Calculated properties

At the HSE06-D3(BJ)//r2SCAN+rVV10 level, the etch step (*O)2Si(OH)2 + HF(g) → (*O)SiF(OH)2 + *OH (HF breaking the Si-O back bond, with a neighbouring group of the surface as the proton's relay) on amorphous SiO2 with a surface OH concentration of 4.1 × 10¹⁴ cm⁻² (at a site where one Si atom starts bonded to O at 1.60, O at 1.63, O at 1.64, O at 1.64 Å, 1.45 nm² cell) (remark: not checked against measurements; one patch of a glass that a learned potential made; one site of one small amorphous model; the surface is metastable, as it has a lower form) shows an adsorption energy before reaction (negative if bound) of -0.74 eV.